We ran r2SCAN meta-GGA on SbSe3 (P4/mmm) and found that its density of states within about 0.2 eV of the Fermi level is 0.554 states/eV per atom. When AuGe3La2Si3 (#38) (under 4 GPa pressure) is calculated with SCAN, the density of states within about 0.2 eV of the Fermi level is 0.222 states/eV per atom. When Cr2MoN3 (#164) is calculated with DFT (PBE), the density of states within about 0.2 eV of the Fermi level is 0.766 states/eV per atom, the spin polarisation near the Fermi level is 52.92 % and the largest spin moment on one atom is 2.536 μB. When AlB4V (#47) is calculated with DFT (PBE), the density of states within about 0.2 eV of the Fermi level is 0.323 states/eV per atom, the shear modulus (Hill average) is 170.5 GPa and the Young's modulus (Hill average) is 413.2 GPa. When B2 ScAg (Pm-3m) is calculated with DFT (PBEsol), the density of states within about 0.2 eV of the Fermi level is 0.833 states/eV per atom and the mean Fermi velocity is 4.472 10⁵ m/s. When calcium digermanide (#65) is calculated with DFT (PBEsol), the density of states within about 0.2 eV of the Fermi level is 0.402 states/eV per atom and the energy relative to the R-3m structure is 90.91 meV/atom. We ran DFT (PBEsol) on GeLi3 (#225) and found that its density of states within about 0.2 eV of the Fermi level is 0.323 states/eV per atom and its mean Fermi velocity is 7.669 10⁵ m/s. When AsW (#186) is calculated with WC, the density of states within about 0.2 eV of the Fermi level is 0.995 states/eV per atom. We ran DFT (PBE) on Nb (Im-3m) (at 6 GPa) and found that its density of states within about 0.2 eV of the Fermi level is 1.417 states/eV per atom and its mean Fermi velocity is 5.945 10⁵ m/s. When Cs2I6InLi (#123) (under 1 GPa pressure) is calculated with DFT (PBEsol), the density of states within about 0.2 eV of the Fermi level is 0.173 states/eV per atom. When antifluorite magnesium stannide (+3% shear, axes [001] and [110]) is calculated with DFT (PBE), the density of states within about 0.2 eV of the Fermi level is 0.099 states/eV per atom, the energy relative to the unstrained cell is 2.149 meV/atom and the shear stress is 0.860 GPa. We ran r2SCAN meta-GGA on rutile niobium dioxide (#136) and found that its density of states within about 0.2 eV of the Fermi level is 0.486 states/eV per atom. We ran DFT (PBEsol) on an isolated sheet of titanium tribromide (uniaxially strained by -1.5% along a shortest lattice vector) and found that its density of states within about 0.2 eV of the Fermi level is 0.478 states/eV per atom, its spin polarisation near the Fermi level is 99.53 %, its largest spin moment on one atom is 0.772 μB, its energy relative to the unstrained cell is 0.873 meV/atom and its uniaxial stress, positive in tension is -0.468 N/m. We ran r2SCAN meta-GGA on NbCo2 (Fd-3m) (on the lattice of MoCo2) and found that its density of states within about 0.2 eV of the Fermi level is 0.742 states/eV per atom, its spin polarisation near the Fermi level is 13.13 % and its largest spin moment on one atom is 1.517 μB. When hcp osmium is calculated with DFT (PBEsol), the density of states within about 0.2 eV of the Fermi level is 0.586 states/eV per atom, the mean Fermi velocity is 7.985 10⁵ m/s and the melting point is 3286 K. Experiment gives it a melting point of 3000 °C (hexagonal). We ran rSCAN on GeSiW (#8) (uniaxial strain ∥ [010]: +3%) and found that its density of states within about 0.2 eV of the Fermi level is 0.111 states/eV per atom. We ran PBE+D3(BJ) on potassium (#229) (remark: doubtful: the k-mesh, or the interpolation on it, may be too coarse) and found that its density of states within about 0.2 eV of the Fermi level is 0.734 states/eV per atom and its mean Fermi velocity is 8.372 10⁵ m/s. We ran vdW-DF-cx on ε-tantalum nitride (#189) and found that its density of states within about 0.2 eV of the Fermi level is 0.096 states/eV per atom. We ran DFT (PBE) on AuCuTe2 (#166) and found that its density of states within about 0.2 eV of the Fermi level is 0.515 states/eV per atom and its mean Fermi velocity is 8.139 10⁵ m/s. When CoCu (P4/nmm) is calculated with DFT (PBEsol), the density of states within about 0.2 eV of the Fermi level is 0.945 states/eV per atom, the mean Fermi velocity is 3.074 10⁵ m/s, the spin polarisation near the Fermi level is -59.44 %, the shear modulus (Hill average) is 77.30 GPa, the Young's modulus (Hill average) is 204.3 GPa and the elastic constant C11 is 325.0 GPa. We ran r2SCAN meta-GGA on CoFePd2 (#10) and found that its density of states within about 0.2 eV of the Fermi level is 0.653 states/eV per atom, its mean Fermi velocity is 4.023 10⁵ m/s, its spin polarisation near the Fermi level is -62.04 % and its largest spin moment on one atom is 3.207 μB. We ran optB88-vdW on Ni2GeSi (Pmn21) (+2% biaxial strain in the (010) plane, other dimensions held) and found that its density of states within about 0.2 eV of the Fermi level is 0.333 states/eV per atom. We ran optB88-vdW on Ge2NiPd (#31) ((001)-plane biaxial strain: +2.25%) and found that its density of states within about 0.2 eV of the Fermi level is 0.307 states/eV per atom. We ran GFN1-xTB (tight binding) on Nb2Se5 (#139) (under 2 GPa pressure) (remark: doubtful: it relaxed to a cell whose proportions differ from the given one's by over 8%) and found that its density of states within about 0.2 eV of the Fermi level is 0.873 states/eV per atom. We ran DFT (PBEsol) on B2 platinum manganese (#221) (remark: not the ground state; doubtful) and found that its density of states within about 0.2 eV of the Fermi level is 0.733 states/eV per atom, its mean Fermi velocity is 4.153 10⁵ m/s and its spin polarisation near the Fermi level is -49.55 %. We ran r2SCAN+D3(BJ) on vanadium diselenide (#164) (under 3 GPa pressure) and found that its density of states within about 0.2 eV of the Fermi level is 0.746 states/eV per atom and its mean Fermi velocity is 3.199 10⁵ m/s. When Au2CuInSn (#156) ((11-20)-plane biaxial strain: -4.5%) is calculated with revPBE, the density of states within about 0.2 eV of the Fermi level is 0.297 states/eV per atom. When AlCoMnSi (#216) (uniaxial strain ∥ [111]: -0.75%) is calculated with DFT (PBE) (remark: doubtful), the density of states within about 0.2 eV of the Fermi level is 0.737 states/eV per atom. We ran DFT (PBE) on AlNbOs2 (#225) and found that its density of states within about 0.2 eV of the Fermi level is 0.093 states/eV per atom. When NbPtSSe3 (#156) is calculated with RPBE, the density of states within about 0.2 eV of the Fermi level is 0.481 states/eV per atom. We ran WC on AgAl2Co (#123) and found that its density of states within about 0.2 eV of the Fermi level is 0.329 states/eV per atom, its mean Fermi velocity is 6.393 10⁵ m/s, its spin polarisation near the Fermi level is 7.02 % and its largest spin moment on one atom is 0.543 μB. When Al2Li (#225) (at the lattice parameters of AuAl2) is calculated with RPBE, the density of states within about 0.2 eV of the Fermi level is 0.401 states/eV per atom and the mean Fermi velocity is 10.68 10⁵ m/s.